When the homogeneous gas-phase silylation step Zn(CH3)2 + SiH4 → Zn(SiH3)(CH3) + CH4 is calculated with ωB97M-V//ωB97X-D3(BJ), the Eckart-barrier tunneling enhancement factor at the highest saddle point at 100 °C is 6.5, the Eckart-barrier tunneling enhancement factor at the highest saddle point at 200 °C is 2.7, the Eckart-barrier tunneling enhancement factor at the highest saddle point at 300 °C is 1.9 and the Eckart-barrier tunneling enhancement factor at the highest saddle point at 400 °C is 1.6.